HSE06 gives a near-interface C vacancy, SiO₂ on the polar faces of 4H SiC, model no. 3 (in 4H-SiC at a depth of 1.2 Å from its Si-face (0001) interface with SiO₂ (no. 1), 4 Si in the site's first shell) (remark: one site in one model; not converged with the cell's size; this method missed its lab check) a transition level above valence band of 4H-SiC (-1/-2) of 2.87 eV, a transition level below conduction band of 4H-SiC (-1/-2) of 0.26 eV, a transition level above valence band of amorphous SiO2 (-1/-2) of 5.38 eV and a transition level below conduction band of amorphous SiO2 (-1/-2) of 2.09 eV.